Simulation summary

| Compound | Space group | Case | Functional | Remark | Result |
|---|---|---|---|---|---|
| orthorhombic ZrSi3CGe3 | Pmm2 | - | HSE06 | - | average volume per atom 19.6 Å³/atom |
| orthorhombic V5Mo | Cmmm | - | r2SCAN | without LO-TO splitting | top zone-centre optical mode 289 1/cm |
| rhombohedral ordered Hg0.75Zn0.25Se | R3m | biaxially strained by +2% in the (11-20) plane, cell otherwise fixed | Stillinger-Weber (force field) | without LO-TO splitting | top zone-centre optical mode 298 1/cm |
| tetragonal CaMoSe4 | I4_1/a | - | r2SCAN | without LO-TO splitting | top zone-centre optical mode 346 1/cm |
| rhombohedral Cs2KAl3Bi3H3 | R3 | - | WC | - | average volume per atom 28.2 Å³/atom |
| monoclinic ordered TaTe1.25Se0.75 | Cm | - | HSE06+D3(BJ) | doubtful: the cell and its end members may not have kept one structure | TaSe2–TaTe2 mixing energy (P-3m1 endmembers as reference) 11.66 meV per atom |
| tetragonal GePb3 | I-42d | - | LAK | - | mean density of states in a window of roughly ±0.2 eV centred on EF 0.245 states/eV per atom |
| orthorhombic Ta2O5 | Cmmm | strained +4.5% in shear between [001] and [100] | PBEsol+D3(BJ)-ATM | - | strain energy 5.411 meV per atom; shearing stress 2.820 GPa |
| tetragonal Y2ZnGa | P4/mmm | - | MACE-MPA-0 (machine-learned potential) | - | ΔHf -0.50 eV/atom |
| tetragonal In2Al | I4/mcm | - | HSE06 | - | ΔHf 0.08 eV/atom |
| trigonal La3Sb2Te | P-3m1 | - | HSE06 | - | lowest zone-centre optic mode frequency (negative when imaginary) 68.26 1/cm |
| hexagonal La2Al3Ge | P-6m2 | - | revTPSS | doubtful: it includes the strain energy of another functional's geometry | ΔHf -0.59 eV/atom |